Task: estimate the rev-vdW-DF2//r²SCAN+rVV10 result for the reaction Si-H* + MoF6 → Si-F* + MoHF5 on β-Si₃N₄(0001) surface terminated with 6.0 Si-H and 6.0 NH groups per nm² (in-plane cell area 1.50 nm²) (remark: r2SCAN+rVV10 missed its lab check on barriers; includes a rearrangement of the surface; the adsorbed molecule has a nearly broken bond).
Answer: activation barrier (from the adsorbed state) 1.65 eV

Q: What does r²SCAN+rVV10 give for the reaction HfCp2Cl2 → Hf(C5H5)Cl2* + C5H5* (HfCp2Cl2 = dichlorobis(cyclopentadienyl)hafnium) on bare TaN(100), cubic phase, distorted (in-plane cell area 1.54 nm²) (remark: this method missed its lab check on barriers; a higher saddle may lie on the way; a structure isn't fully relaxed; its electronic state is in doubt; the ideal slab's distortion is peculiar to this cell; the saddle covers only part of the step)?
A: The activation barrier (from the adsorbed state) is 0.55 eV.